{"compound": "oxygen interstitial (O_i) in a-In-Ga-Zn-O with In:Ga:Zn = 5:1:3", "system": "at a site where it rests at charge 0 as a peroxide ion, with O bonded to Zn at 2.02 Å, Zn at 2.03 Å, In at 2.40 Å, and O bonded to In at 2.13 Å, In at 2.14 Å", "method": "DD-PBE0", "remark": "a learned potential made the glass; not checked against measurements, and a related check on crystals missed; a single hole may be bound too weakly; one site in one model; includes a lasting rearrangement of the glass", "effective correlation energy U [eV]": -0.84}
{"compound": "gaseous SbH2(NMe2)", "system": "name: (dimethylamido)dihydridoantimony", "method": "ωB97M-V without VV10//ωB97X-D3(BJ)", "μ [D]": 0.48}
{"compound": "reaction Ti(CH3NCH2)(N(CH3)2)* → Ti(N(CH3)2)* + CH3NCH2* on Si-terminated C49-TiSi2(021) (axes a < c < b)", "method": "r²SCAN+rVV10//rev-vdW-DF2", "remark": "the same calculation in rev-vdW-DF2 missed its lab check", "activation energy (Ea) relative to the adsorbed reactant state [eV]": 1.02}
{"compound": "bare Cu(111)", "system": "Br atom (in Br2Sn; bonded to Sn, and to 3 Cu of the surface; one of 2 alike) of reacted SnBr4 (split into Br2Sn (on Cu) and 2 × Br (on Cu)), coverage 1.14 per nm²", "method": "RPBE ΔSCF on r²SCAN+rVV10 geometries", "remark": "its lab check passed, but had no case like this; other products may be lower", "bromine 3d5/2 electron binding energy below the Fermi level after calibration against a single experimental peak [eV]": 69.00}
{"compound": "amorphous indium gallium zinc oxide with an atomic ratio of In:Ga:Zn = 1:1:2", "system": "O atom (bonded to 1 Ga and 2 Zn; 2.64 Å from the defect) at an O vacancy holding one H (charge -1; as H on metal; the missing O was bonded to 2 In and 2 Zn; nearest metals In at 1.7 Å, Zn at 1.9 Å, Zn at 2.0 Å, Zn at 2.6 Å and Zn at 3.3 Å)", "method": "HSE06 on r²SCAN geometries", "remark": "such values missed their lab check; a learned potential made the glass; it may ionize in a larger cell; metals trap two of the electrons, and in HSE06 such forms are almost never as stable as charge +1; includes a lasting rearrangement of the glass", "NQCC C_Q for ¹⁷O [MHz]": -4.58}
{"compound": "aqueous cleavage of the Si-H bond of SiH(SiH3)2-H (a cluster model of silicon) by HO2⁻ (keeping its O-O bond)", "system": "3 extra explicit H2O, [etchant] = 1 M, associative pathway", "method": "LC-ωPBE-D3(BJ)/SMD//B3LYP-D4", "remark": "this method missed its lab check", "reactant-complex free energy at 25 °C, referenced to the free reactants [kJ/mol]": 26.4, "Gibbs energy of activation Δ‡G for TS1 measured from the isolated reactants (formation of the Si-O bond, 25 °C) [kJ/mol]": 35.3, "free energy of the adduct intermediate relative to the isolated reactants at 25 °C [kJ/mol]": 28.8, "Gibbs free energy ΔG at 25 °C of the second transition state, in which the Si–H bond breaks and hydrogen is transferred, referenced to infinitely separated reactants [kJ/mol]": 78.5, "Gibbs energy ΔG of the post-reactive complex relative to the reactants at infinite separation (25 °C) [kJ/mol]": -24.1}
{"compound": "gas-phase dissociative electron attachment e⁻ + SnMe4 → SnMe3⁻ + CH3", "method": "CCSD(T)//ωB97X-D3(BJ)", "remark": "not checked against measurements", "thermochemical reaction threshold ΔE(0 K) [eV]": 1.39}
{"compound": "solution-phase oxidation by HO2⁻ of the Ge–Si linkage in Ge(OH)2F–SiH3 (a cluster mimicking SiGe, with water as solvent)", "system": "3 extra explicit H2O, [etchant] = 1 M, multistep oxidation pathway", "method": "r²SCAN-D4/SMD//B3LYP-D4", "remark": "this method missed its lab check; ωB97M-V's barriers for Ge and SiGe are far above those from measured etch rates", "Δ‡G at 25 °C (greatest increase from the reactants or any preceding local minimum) [kJ/mol]": 42.3, "per-bond log10 TST rate (rate in s⁻¹) for 1 M etchant at T = 25 °C": 5.4}
{"compound": "amorphous indium gallium zinc oxide with an atomic ratio of In:Ga:Zn = 4:1:1", "system": "O atom (neighbours Zn at 2.08 Å (which has 4 O), In at 2.09 Å (6 O), In at 2.11 Å (5 O), In at 2.21 Å (6 O)), quenched structure 3, no defects", "method": "r²SCAN ΔSCF", "remark": "not checked against measurements; a learned potential made the glass", "O 1s binding energy relative to the average for oxygen in the defect-free film [eV]": 0.14}
{"compound": "CoCl2(10-14) with a single extra CoCl2 formula unit", "system": "reaction Co* + Cl* + Hacac(g) → Co(acac)* + HCl(g) at the added Co atom (originally bonded to 4 Cl), 1.49 nm² slab cell", "method": "RPBE//r²SCAN+rVV10", "remark": "not checked against measurements; its electronic state is in doubt", "reaction energy for uptake of the ligand [eV]": -0.06}
{"compound": "(2×1)-reconstructed Si(100) carrying one Cl on every dimer atom", "system": "etch step (*Si)SiCl3 + HCl(g) → *SiH + SiCl4(g) (HCl breaking the last Si-Si back bond; once the site has reacted with 2 Cl2), 1.18 nm² slab cell", "method": "ωB97M-V//r²SCAN+rVV10", "remark": "not checked against measurements; includes the strain of a crowded layer", "ΔE_ads before reaction (negative if bound) [eV]": -0.20, "overall reaction energy, separated reactants to separated products [eV]": -2.77}
{"compound": "adsorbate-free Ge(100) with buckled Ge-Ge dimers in a p(2×2) arrangement", "system": "O atom (bonded to 3 Ge of the surface) of reacted O3 (split into O (on Ge) and O2 (on Ge)), θ = 0.78 nm⁻²", "method": "HSE06 ΔSCF on r²SCAN+rVV10 geometries", "remark": "other products may be lower", "binding energy Eb of the oxygen 1s level with respect to the vacuum level of the surface without adsorbates (calibrated to one measured line) [eV]": 535.68}